Simulation summary

The neutral N vacancy (site 3 of 3) in trigonal Sc$_{5}$AlN$_{6}$ in P$\bar{3}$m1 (48-atom supercell, elemental reference states) was studied in HSE06 (remark: doubtful: it includes the strain energy of another functional's geometry), where its formation energy equals 3.97 eV.
triclinic AgAu$_{3}$O$_{4}$ in P$\bar{1}$ was studied in MACE-MPA-0 (machine-learned potential), where its bulk modulus equals 57 GPa.
A neutral Pt antisite on the Ti site (13-fold site) in hexagonal Ti$_{6}$PtGe$_{2}$ in P$\bar{6}$2m (27-atom simulation cell) was studied in HSE12s, where its density of states within about 0.4 eV of the Fermi level equals 0.699 states/eV per atom.
Within r2SCAN, a neutral V-on-Sb antisite (next to 10 Ti) in Ti10VSb5 in C2 (32-atom cell, from the pure elements) is found to have a formation energy of 2.34 eV.
A neutral Fe-on-Nb antisite (12-fold site) in Nb5Fe4Si4 in I4/m (26-atom cell) was studied in HSE06, where its density of states within about 0.4 eV of the Fermi level equals 0.329 states/eV per atom, its spin polarisation near the Fermi level equals 1.97 %, its net spin moment of the cell equals 25.02 μB and its largest spin moment on one atom equals 3.083 μB.
Within MEAM (force field), monoclinic Pt$_{5}$Cu$_{7}$ in C2/m is found to have a volume of 13.3 Å³/atom.
The (100) surface of Hg2SeTe in Pmn21 (4.5 Å film) was studied in LDA (remark: doubtful: it includes the strain energy of another functional's geometry), where its surface energy equals 0.23 J/m2.
Within HSE06, a Ga dopant on a Ge site (site 2 of 2) in tetragonal BeZnGe$_{2}$N$_{4}$ in I$\bar{4}$ (on 1 of 10 sublattice sites) (remark: doubtful: it includes the strain energy of another functional's geometry) is found to have a substitution energy of 1.86 eV.
Within OFR2, an As dopant on a P site (next to 6 Rh and 3 Ti) in trigonal TiRhP in P31m (on 1 of 9 sublattice sites) is found to have a substitution energy of 0.84 eV.
Within r2SCAN, cubic VMnFeGa in F$\bar{4}$3m (remark: doubtful) is found to have a density of states within about 0.2 eV of the Fermi level of 0.738 states/eV per atom, a mean Fermi velocity of 2.362 10⁵ m/s, a spin polarisation near the Fermi level of -25.63 % and a largest spin moment on one atom of 3.510 μB.
A film with its surfaces parallel to the (100) planes of Sc$_{2}$Zn$_{2}$Sn (~10 Å thick, indexed on the ordered crystal's axes) was studied in r2SCAN, where its work function equals 3.55 eV.
A Sb dopant on a Mn site in monoclinic Y$_{2}$ZnMnO$_{6}$ in C2/m (on 1 of 4 sublattice sites) was studied in PBEsol+DMFT, where its largest lasting moment of a d shell in the paramagnet equals 3.862 μB and its largest instantaneous moment of a d shell equals 3.954 μB.
SnH2F2 in P21 was studied in rVV10, where its volume equals 14.9 Å³/atom.
Within HSE06, neutral He in an interstitial position in orthorhombic Y$_{2}$SSe$_{2}$ in Cmcm (30-atom supercell, elemental reference states) (remark: doubtful: it includes the strain energy of another functional's geometry) is found to have a formation energy of 0.96 eV.
Within r2SCAN, FeCoNi3 in Cm is found to have a volume of 10.8 Å³/atom.
A (110) slab of tetragonal Sc$_{4}$Ru$_{3}$Si in P4/mmm (4.6 Å thick layer) was studied in r2SCAN+SOC, where its density of states within about 0.2 eV of the Fermi level equals 0.849 states/eV per atom.
Within PBEsol, a (100) slab of tetragonal Cs$_{2}$SnCl$_{3}$Br in I4mm (13.7 Å thick layer) is found to have a surface energy of 0.11 J/m2.
A free-standing 2D crystal of monoclinic Hf$_{2}$Ti$_{2}$SnS$_{10}$ in C2/m (1L) was studied in rVV10, where its cleavage energy equals 0.38 J/m2.
A (11$\bar{2}$0) slab of trigonal Pb$_{2}$CdSTe$_{2}$ in P$\bar{3}$m1 (6.5 Å thick layer) was studied in LDA, where its electron affinity equals 4.35 eV.
monoclinic Mo$_{2}$Sn$_{2}$Se$_{5}$S$_{3}$ in Pm was studied in r2SCAN+rVV10, where its formation energy equals -0.36 eV/atom.
Within HSE06, hexagonal Mn$_{3}$Cu$_{4}$Ge$_{2}$ in P$\bar{6}$2m is found to have a density of states within about 0.4 eV of the Fermi level of 0.243 states/eV per atom, a spin polarisation near the Fermi level of -13.36 % and a largest spin moment on one atom of 3.905 μB.
Within r2SCAN+D3(BJ)+SOC, Hf substituting for Sc in CaScZn4 in F-43m (1 in 4) is found to have a substitution energy of 0.91 eV.
Ga substituting for Cd in Cs3CdCl5 in I4/mcm (1 in 4) was studied in SevenNet-0 (machine-learned potential), where its substitution energy equals -0.22 eV.
A free-standing 2D crystal of monoclinic ZrTiTe$_{4}$ in C2/m (1L) was studied in r2SCAN+D3(BJ) (remark: doubtful: two programs disagree under rev-vdW-DF2), where its cleavage energy equals 0.39 J/m2.
Within MS0, the neutral Ni vacancy (site 1 of 3) in monoclinic CoPtNi$_{3}$Al$_{3}$ in Pm (24-atom simulation cell) is found to have a density of states within about 0.4 eV of the Fermi level of 0.568 states/eV per atom.
A (001) slab of monoclinic BaAs$_{3}$ in P2$_{1}$/c (8.5 Å thick layer) was studied in r2SCAN, where its electron affinity equals 3.37 eV.
An Au dopant on a Pd site in trigonal Y$_{3}$IrPd$_{2}$Al$_{3}$ in P31m (on 1 of 6 sublattice sites) was studied in r2SCAN, where its substitution energy equals 0.07 eV.
cubic Nb$_{6}$CoRh in Pm$\bar{3}$ was studied in PBEsol, where its density of states within about 0.4 eV of the Fermi level equals 0.969 states/eV per atom, its shear modulus (Hill average) equals 90.39 GPa, its Young's modulus (Hill average) equals 237.6 GPa, its elastic constant C11 equals 399.0 GPa, its elastic constant C12 equals 120.3 GPa and its elastic constant C44 equals 67.16 GPa.
monoclinic Pt$_{2}$CoNiAl$_{6}$ in Pm was studied in PBEsol, where its formation energy equals -0.76 eV/atom.
rhombohedral Hf$_{5}$S$_{8}$ in R$\bar{3}$m was studied in r2SCAN, where its density of states within about 0.4 eV of the Fermi level equals 0.305 states/eV per atom.
Within PBEsol, a (10$\bar{1}$0) slab of rhombohedral CaCu$_{2}$Al in R$\bar{3}$m (12.1 Å thick layer) is found to have a density of states within about 0.2 eV of the Fermi level of 0.506 states/eV per atom.
Within r2SCAN+SOC, tetragonal Zn$_{5}$SeTe$_{4}$ in I$\bar{4}$m2 is found to have a hole mass (harmonic mean over directions) of 0.212 m_e.